Simulation summary

* ScInTiO$_{5}$ in Pnma, No. 62: DFT-HSE06 calculated least direct gap 4.55 eV, calculated band gap with spin-orbit coupling 4.55 eV, density 5.17 g/cm³, energy above competing phases 40 meV/atom
* silicon ditelluride (SiTe$_{2}$) in P2$_{1}$/c, No. 14: DFT-HSE06 calculated least direct gap 1.53 eV
* SiAsS in P2/m, No. 10: HSE06+D3 calculated least direct gap 1.69 eV, calculated band gap with spin-orbit coupling 1.41 eV, density 3.34 g/cm³, energy above competing phases 77 meV/atom
* SrLa$_{2}$WO$_{7}$ in Cmcm, No. 63: DFT-HSE06 calculated least direct gap 3.16 eV, density 6.61 g/cm³, energy above competing phases 54 meV/atom
* RuIrSbTeS$_{2}$ in P2$_{1}$, No. 4: DFT-HSE06 calculated least direct gap 2.04 eV, calculated band gap with spin-orbit coupling 1.29 eV
* RbKLiAlAs$_{2}$ in C2/m, No. 12: HSE06+D3 calculated least direct gap 2.66 eV, calculated band gap with spin-orbit coupling 2.53 eV, density 3.58 g/cm³, energy above competing phases 3 meV/atom
* BiInO$_{4}$ in P2/c, No. 13: DFT-r2SCAN calculated least direct gap 0.24 eV
* Cd$_{4}$BeS$_{5}$ in I$\bar{4}$, No. 82: r2SCANh calculated least direct gap 2.64 eV, calculated band gap with spin-orbit coupling 2.62 eV, density 4.56 g/cm³, energy above competing phases 27 meV/atom
* Bi$_{2}$HgO$_{4}$ in C2/m, No. 12: DFT-HSE06 calculated least direct gap 3.39 eV
* indium(II) oxide (InO) in I4/mmm, No. 139: DFT-HSE06 calculated least direct gap 1.64 eV, calculated band gap with spin-orbit coupling 1.64 eV
* Sr$_{2}$P$_{2}$Se$_{6}$ in P2$_{1}$/c, No. 14: DFT-HSE06 calculated least direct gap 3.23 eV, calculated band gap with spin-orbit coupling 3.21 eV, density 4.29 g/cm³, energy above competing phases -137 meV/atom
* magnesium dimolybdate (MgMo$_{2}$O$_{7}$) in C2/c, No. 15: DFT-HSE06 calculated least direct gap 5.20 eV
* Ba2AlSbS2 in Pnma, no. 62: DFT-HSE06 calculated least direct gap 1.74 eV, calculated band gap with spin-orbit coupling 1.66 eV, density 4.39 g/cm³, energy above competing phases 5 meV/atom
* ordered SnSe$_{0.5}$S$_{0.5}$ in P2$_{1}$/m, No. 11: DFT-HSE06 calculated least direct gap 1.41 eV, calculated band gap with spin-orbit coupling 0.93 eV
* NaAlSe$_{2}$ in I4/mcm, No. 140: DFT-HSE06 calculated least direct gap 3.51 eV, calculated band gap with spin-orbit coupling 3.21 eV
* Li$_{3}$LaGdNb$_{19}$O$_{32}$ in P1, No. 1: DFT-HSE06 calculated least direct gap 0.92 eV
* LiC$_{6}$H$_{4}$O$_{3}$N·H$_{2}$O in P2$_{1}$/c, No. 14: r2SCAN+D4 calculated least direct gap 3.12 eV
* Mg4ZnO5 in Cmmm: DFT-HSE06 calculated least direct gap 5.55 eV
* Na$_{3}$CuMgMo$_{3}$O$_{12}$ in Ia$\bar{3}$, No. 206: DFT-HSE06 calculated least direct gap 2.56 eV, calculated band gap with spin-orbit coupling 2.53 eV
* HgAs$_{2}$O$_{6}$ in P$\bar{3}$1m, No. 162: DFT-HSE06 calculated least direct gap 3.48 eV, calculated band gap with spin-orbit coupling 2.55 eV
* K$_{3}$Zn$_{3}$As$_{2}$P in Cmcm, No. 63: DFT-HSE06 calculated least direct gap 1.35 eV, calculated band gap with spin-orbit coupling 1.28 eV
* LiBa$_{3}$LuSi$_{2}$N$_{6}$ in Cc, No. 9: DFT-HSE06 calculated least direct gap 2.93 eV
* HfTe$_{3}$O$_{8}$ in Ia$\bar{3}$, No. 206: DFT-HSE06 calculated least direct gap 5.26 eV, calculated band gap with spin-orbit coupling 5.11 eV
* AgZnAlTe$_{3}$ in Cm, No. 8: DFT-HSE06 calculated least direct gap 1.61 eV, calculated band gap with spin-orbit coupling 1.47 eV